Simulation summary

Si(111):F (1 F per top Si), etch step (*Si)2SiF2 + HCl(g) → (*Si)SiClF2 + *SiH (HCl breaking the Si-Si back bond; once the site has reacted with 1 F2), 1.15 nm² slab model | r²SCAN+rVV10 (remark: this method missed its lab check on barriers; an adsorbed atom starts beneath the surface; other bonds change too) | energy barrier for the reverse reaction: 1.97 eV
N-Ga3 dangling bond near the polar GaN/Si3N4 interfaces, 0.9 Å into the GaN from interface 2, the N face, (000-1), of GaN against Si3N4, total charge 0, reaction: N• + H2 → N-H + H | r²SCAN+rVV10 (remark: one path at one site in one model; the released atom ends up bonded, not free; not checked against measurements) | barrier height for the reverse reaction: 1.08 eV
fluorinated rutile GeO2(110), with 5.6 terminal F and 5.6 bridging F per nm², etch step *GeF2 + HF(g) → *GeF2-F + H (on 1 O) (HF splitting its H-F bond), at a site with one Ge that starts bonded to O at 1.84, O at 1.84, O at 1.86, O at 1.86, F at 1.92 and F at 1.92 Å, 1.07 nm² cell | rev-vdW-DF2//r²SCAN+rVV10 (remark: not checked against measurements; other bonds change too; sensitive to the slab's thickness; the product isn't quite the equation's) | energy barrier for the reverse reaction: 0.31 eV
Si0.5Ge0.5(100)-(2×1), with one Cl on each dimer atom, etch step (*Ge)(*Si)SiCl2 + HCl(g) → (*Si)SiCl3 + *GeH (HCl breaking the Si-Ge back bond; once the site has reacted with 1 Cl2), A = 1.22 nm² per surface cell | rev-vdW-DF2//r²SCAN+rVV10 (remark: r2SCAN+rVV10 missed its lab check on barriers; a lower path may exist; includes the strain of a crowded layer; one random arrangement of the alloy; other bonds change too) | energy barrier for the back reaction: 1.07 eV
V_O near the a-SiO2/a-InGaZnO4 interface, model 2, 5.4 Å into the amorphous SiO2 from interface 1, total charge +1, reaction: Si-H-Si → Si-Si + H on a nearby anion | HSE06 (remark: one path at one site in one model; the products have a lower arrangement; not checked against measurements) | barrier height for the reverse reaction: 1.78 eV | reaction energy: 0.38 eV
regular network Hf-O bond near the interface of a-InGa3Zn2O8 with an a-HfO2 overlayer, 3.0 Å into the amorphous HfO2 from interface 1, total charge 0, reaction: Hf-O + H2 → Hf-H + H-O | r²SCAN (remark: one path at one site in one model; the products have a lower arrangement; not checked against measurements) | barrier height for the reverse reaction: 0.26 eV
chlorinated α-Al2O3(0001) surface with 5.1 terminal Cl/nm² and 5.1 bridging OH/nm², etch step *AlCl + *O + HF(g) + HF(g) → *AlCl-F + *O-H + HF(g) (HF splitting its H-F bond over AlCl and O, with a second HF as the proton's relay), 1.37 nm² slab model | RPBE//r²SCAN+rVV10 (remark: not checked against measurements; a higher saddle may lie on the way; the saddle covers only a later part of the step; the saddle covers only part of the step) | transition-state energy relative to the adsorbed products: 0.45 eV
V_O near the a-HfO2/a-In2O3 interface, 0.7 Å into the amorphous HfO2 from interface 2, total charge 0, reaction: the O vacancy + H2 → 2 H on its cations | HISS (remark: one path at one site in one model; the H2 is bound to the site; may include a change elsewhere in the stack; not checked against measurements) | barrier height for the reverse reaction: 1.32 eV